Calculated properties

Crystal, System, Theory, Wiberg bond order from Bi to the ligand's O, Wiberg bond order from Bi to hydroxide, Lowest Wiberg bond order from Bi to water, Highest Wiberg bond order from Bi to water
aqueous-phase [Bi(HO2)(OH)(H2O)3]+, "roughly square pyramidal, singlet, ligand bound by 1 O, protonated at O; ligand, in any protonation state: peroxide", ωB97M-V/SMD//B3LYP-D4 with no outer waters, 0.55, 0.72, 0.16, 0.26